First-principles data

r2SCAN+rVV10 gives orthorhombic potassium orthovanadate [Pnma] a shear modulus of elasticity of 17 GPa and a Young's modulus (Y) of 45 GPa.
GGA-PBEsol gives the (105) surface of Ba6SrBi3F8 [P4/mmm] a surface energy γ of 0.43 J/m².
r2SCAN+rVV10 predicts that rhombohedral Sr<sub>4</sub>Ga<sub>8</sub>Ge<sub>15</sub> [R3] has a heat of formation of -0.34 eV/atom.
r²SCAN gives half-Heusler ZrNiGe [F-43m] a shear modulus of elasticity of 88 GPa and a Young's modulus (Y) of 221 GPa.